Computed values

Task: estimate the PET-MAD (a learned potential) result for the Cu Σ13(134) GB + O_i (site 1).
Answer: average segregation energy per defect -0.978 eV and GB expansion e_GB 0.454 Å

Task: estimate the PET-MAD (a learned potential, unrelaxed) result for As substituting for Si in atomic plane 5 of the interface between amorphous Ti0.33(Si,Ge)0.67 and Si0.5Ge0.5 (site 1, coordinated by 1 Ge and 3 Si, sample 4).
Answer: segregation energy relative to the bulk 0.0486 eV